DFT results

r²SCAN on HSE06 geometries predicts that a substitutional Ti impurity at the Si site in β-Si3N4 (space group P6_3/m) (charge -1, spin 1/2, about Cs symmetry, nucleus: N with 2 Si at 1.67 Å and 1 Ti at 1.94 Å, 1.94 Å from the atom with the most spin) (remark: in a test radical the isotropic part was over 25% off the all-electron value) has an a_iso(¹⁴N) of -3.58 MHz and an axial part b of the ¹⁴N hyperfine interaction (A∥ = a_iso + 2b) of -0.71 MHz.
DD-PBE0 on HSE06 geometries predicts that a substitutional Zn impurity at the Si site in sinoite (Si2N2O) (charge +1, spin 3/2, about C1 symmetry, nucleus: N with 2 Si at 1.74 to 1.75 Å and 1 Zn at 1.97 Å, with the most spin, mean of 2 alike) (remark: not fully relaxed) has an a_iso(¹⁴N) of 10.9 MHz, an axial part b of the ¹⁴N hyperfine interaction (A∥ = a_iso + 2b) of 12.9 MHz, a C_Q(¹⁴N) of 5.05 MHz and a Voronoi spin population of the atom of 0.854 electrons.